First-principles data

Compound  Space group  Functional  Average volume per atom [Å³/atom]
211 MAX phase vanadium aluminum carbide  -  r2SCAN  11.8
ZnMgO<sub>2</sub>  P4/mmm, #123  SCAN  9.5